At the ωB97M-V/SMD//B3LYP-D4 with 12 explicit outer waters level, aqueous [Cu(NO3)(OH)(H2O)3] (square pyramidal, doublet, ligand bound by 1 O; ligand, in any protonation state: nitrate) shows a total intrinsic atomic orbital charge on the outer waters of 0.10 e. According to DFT (PBEsol), random vacancies on the Ni sublattice of Ni2Al3 in P-3m1 (6.0 per 100 lattice sites, or 15% of the Ni sites) has a root-mean-square displacement of the atoms from their lattice sites of 0.05 Å and a largest principal strain against the perfect crystal at equal volume (in any cell, uncertain by up to 2 points) of 0.3 %. According to ωB97M-V/C-PCM//B3LYP-D4 with no outer waters, the aqueous half-reaction [SnF4(OH)2]²⁻ + 2 H⁺ + 2 e⁻ ⇌ [SnF4]²⁻ + 2 H2O (remark: the same calculation in ωB97M-V/SMD missed its lab check) has a standard reduction potential vs SHE of -0.05 V. At the LAK on r2SCAN geometries level, an O atom (bonded to 4 In; 3.21 Å from the defect) at interstitial H (charge -1; as a hydroxyl; nearest metals In at 2.5 Å, In at 2.5 Å, In at 2.8 Å, In at 3.0 Å and In at 3.1 Å) in indium gallium oxide (amorphous, 3 In per 1 Ga) (remark: such values missed their lab check; a learned potential made the glass; it may ionize in a larger cell; metals trap two of the electrons, and in HSE06 such forms are almost never as stable as charge +1; includes a lasting rearrangement of the glass) shows a quadrupole coupling C_Q of ¹⁷O of 2.25 MHz. At the r2SCAN + Boltzmann transport with a constant mean free path level, Hf2Al in I4/mcm (r2SCAN structure) (remark: not checked against measurements) shows a transverse orbital magnetoresistance Δρ/ρ (averaged over three axes, with field times mean free path at 100 T nm) of 2.1 %, a transverse orbital magnetoresistance Δρ/ρ (averaged over three axes, with field times mean free path at 1000 T nm) of 43 %, a longitudinal orbital magnetoresistance Δρ/ρ (averaged over three axes, with field times mean free path at 100 T nm) of 1.1 % and a longitudinal orbital magnetoresistance Δρ/ρ (averaged over three axes, with field times mean free path at 1000 T nm) of 18 %. At the r2SCAN meta-GGA level, a silicon dopant on a phosphorus site in zincblende boron monophosphide in F-43m shows a unpaired electrons (charge 0) of 1, a unpaired electrons (charge -1) of 0.0 and a local moment on the Si atom (charge 0, in its PAW sphere) of 0.04 μB. According to LDA on r2SCAN+rVV10 geometries, a shorted capacitor of wurtzite Al0.67Sc0.33N (0001) between N-ended NbN(111) electrodes (8 cation planes thick, ordered alloy with zigzag chains of the rarer cation, rock-salt NbN strained to fit the film, abrupt single-domain model) (remark: the same calculation in HSE06 missed its lab check; the electrode is strained by up to 5.0%; an electrode reconstructed) has an electron barrier (interface that the polarization points away from) of 1.37 eV, an electron barrier (interface that the polarization points toward) of 1.25 eV, a hole barrier (interface that the polarization points away from) of 1.43 eV and a hole barrier (interface that the polarization points toward) of 1.55 eV. At the vdW-DF2 level, NMe3 adsorbed on bare RuAl(110) (coverage 1.00 per nm², intact) (remark: the same calculation in r2SCAN+rVV10 missed its lab check) shows an adsorption energy (negative if bound) of -0.80 eV. According to ωB97X-D3(BJ), the gas-phase insertion GeCl4 + SiCl2 → GeCl3SiCl3 has a Ge-Cl distance (reacting bond in the first reactant) of 2.11 Å, a Ge-Cl Mayer bond order (reacting bond in the first reactant) of 1.12 and a Hirshfeld charge on the Ge in the first reactant of 0.42 e. According to harmonic transition-state theory on r2SCAN+rVV10//rev-vdW-DF2, the elementary step CH3C(C)CH3* + * → CH3C(C)CH2* + H* on Ni(111) (remark: the same calculation in rev-vdW-DF2 missed its lab check on barriers) has a log10 of the forward rate constant in s⁻¹ (200 °C) of 4.8, a log10 of the forward rate constant in s⁻¹ (300 °C) of 6.1, a log10 of the forward rate constant in s⁻¹ (400 °C) of 7.1 and a log10 of the backward rate constant in s⁻¹ (300 °C, per site at unit coverages) of 5.9. At the r2SCAN meta-GGA level, a Ga atom (with a share of the trapped electrons; neighbours O at 1.84, 1.96 and 2.08 Å; nearest metal Zn at 2.41 Å; 2.56 Å from the defect) at interstitial H (charge -1; as a hydroxyl; nearest metals Zn at 2.2 Å, Zn at 2.4 Å, Zn at 2.4 Å, Ga at 2.6 Å and In at 2.9 Å) in non-crystalline In–Ga–Zn oxide with [In]:[Ga]:[Zn] = 1:1:4 (remark: not checked against measurements; a learned potential made the glass; it may ionize in a larger cell; metals trap two of the electrons, and in HSE06 such forms are almost never as stable as charge +1; without the cell's charged background, about 0.2 eV higher per unit of positive charge; with the core hole its sign may differ) shows an initial-state Ga 1s binding-energy shift (relative to its element's mean in the defect-free film) of -0.06 eV and an initial-state Ga 1s binding-energy shift (relative to the same atom without the defect) of -0.25 eV. According to rev-vdW-DF2, CH3CH2CH2C surface species on an WSi2(112) slab (tetragonal, Si-terminated) (remark: this method missed its lab check) has a formation energy (against CH4(g) and H2(g)) of 2.43 eV. According to DFT (PBEsol), a supported Al_3 cluster on θ-TaN(0001) terminated by a complete NH layer at the next N positions (unreacted with the surface) (remark: the same calculation in r2SCAN+rVV10 missed its lab check; an idealized termination) has an energy of the heaped or upright form less the flat-lying form of -0.10 eV. At the ωB97X-D3(BJ) level, the gas-phase abstraction NbH3Cp2 + H → NbH2Cp2 + H2 shows a reaction entropy at 298 K and 1 bar of 25.2 J/(mol K) and a zero-point contribution to the reaction enthalpy of 0.5 kJ/mol. According to r2SCAN+rVV10, a C atom (in C6H18N3Zr; bonded to 3 H and N; C-N 1.46 Å) of reacted Zr(NMe2)4 (split into C6H18N3Zr (on O and Zr) and C2H6N (on Zr)) on clean monoclinic ZrO2(-111) slab (coverage 0.75 per nm²) (remark: other products may be lower) has a shortest bond length C-H of 1.09 Å, a longest bond length C-H of 1.10 Å and a height above the adsorbate-free surface's top heavy atom of 2.0 Å. At the rev-vdW-DF2 level, SiHF adsorbed on Si-terminated NiSi2(111) shows a net Bader charge on the adsorbate of 0.04 e, a work function change on adsorption (one adsorbate per 1.15 nm²) of 0.29 eV and a highest harmonic wavenumber of the adsorbate of 2100 cm-1. According to PBE0-D3(BJ) on r2SCAN+rVV10 geometries, the reaction Hf-N + H2O → Hf-OH + H-N of one molecule with one Hf-N bond in amorphous Hf2Si2O5N2 network (at one 2.08 Å bond picked for a low transition state and for a low product, with the attacked Hf bonded to 3 N and 2 O, and the leaving N to 1 Si and 2 Hf at angles of 97° and 117° to the bond) (remark: not checked against measurements; a learned potential made the glass; other bonds change too; the search is unsure in glasses with a metal) has an energy of the molecule beside the bond before it reacts (relative to the free gas and the empty glass) of -0.77 eV. At the HSE06 hybrid DFT level, a germanium dopant on a gallium site next to a gallium vacancy in gallium(III) nitride (charge 0, spin 1, about C1 symmetry, nucleus: Ga with 4 N at 1.93 to 1.96 Å, 3.33 Å from the atom with the most spin) shows a quadrupole coupling eQVzz/h of ⁶⁹Ga of 11.5 MHz, a field-gradient asymmetry η of 0.09, a net spin on the atom (in its Voronoi cell) of -0.004 electrons, a net s spin on the atom (in its PAW sphere) of -0.006 electrons, a net p spin on the atom (in its PAW sphere) of -0.011 electrons and a net d spin on the atom (in its PAW sphere) of 0.009 electrons. At the rev-vdW-DF2 with spin-orbit coupling level, a 5-layer stack of MoS2 in AbA BaB AcA CaC AcA stacking (sites lettered from the bottom, anions in capitals) (remark: not checked against measurements) shows a mean electrostatic potential at layer 2's atoms minus layer 1's (from the bottom) of 9.1 mV, a mean electrostatic potential at layer 3's atoms minus layer 2's (from the bottom) of -62.0 mV, a mean electrostatic potential at layer 4's atoms minus layer 3's (from the bottom) of -1.7 mV and a mean electrostatic potential at layer 5's atoms minus layer 4's (from the bottom) of -8.8 mV. At the optB88-vdW//r2SCAN+rVV10 level, the reaction [C5H7O2]* + Ru(tmm)(CO)3 → [C5H7O2]Ru(tmm)(CO)2* + CO (Ru(tmm)(CO)3 = tricarbonyl(trimethylenemethane)ruthenium) at a full inhibitor layer of acetylacetone (enol) (bound by Hacac → C5H7O2* + ½ H2; 3.3 per nm²) on pristine Mo(110) (1.54 nm² cell) (remark: not checked against measurements) shows a reaction energy (from the separated reactants to the adsorbed products) of 2.05 eV and a reaction energy (from the separated reactants to the separated products) of 2.09 eV. According to ωB97M-V//ωB97X-D3(BJ), the loss of Br⁻ from CBr2I on gas-phase electron attachment to leave neutral CBrI (remark: not checked against measurements) has a thermochemical threshold energy at 0 K of -0.87 eV. At the HSE06 hybrid DFT level, a fluorine dopant on an oxygen site in baddeleyite-type hafnium dioxide (in its lowest form at each charge) (remark: the supercell may bias an open shell's anisotropy; not checked against measurements) shows a transition level above the valence band top at a hydrostatic volume change of -1.5% (0/-1) of 5.673 eV, a transition level above the valence band top at a hydrostatic volume change of +1.5% (0/-1) of 5.595 eV, a transition level above the valence band top at -2% biaxial strain in the (001) plane (0/-1) of 5.828 eV, a transition level above the valence band top at +2% biaxial strain in the (001) plane (0/-1) of 5.485 eV, a transition level above the valence band top at -1% strain under uniaxial stress along [100] (0/-1) of 5.681 eV and a transition level above the valence band top at +1% strain under uniaxial stress along [100] (0/-1) of 5.571 eV. According to rev-vdW-DF2, Mo(NH)I2* → MoNI2* + H* on the Mo/N-terminated β-Mo2N(001) surface (remark: this method puts whole depositions too far uphill; the program warned about an electronic state) has a reaction energy (each species adsorbed separately) of -0.08 eV. At the CCSD(T)//ωB97X-D3(BJ) level, the EI fragmentation of gaseous Ag(PF3) to Ag⁺ (Ag(PF3) + e⁻ → Ag⁺ + PF3 + 2e⁻) (remark: not checked against measurements) shows a thermochemical threshold energy at 0 K of 7.60 eV.